Simulation summary

Task: estimate the BEEF-vdW against the same mixture result for tetragonal Tb<sub>5</sub>Ni<sub>2</sub>Sb (I4/mcm) (compare: mixture).
Answer: ΔE vs. competing-phase mixture (BEEF-vdW) 2 meV atom⁻¹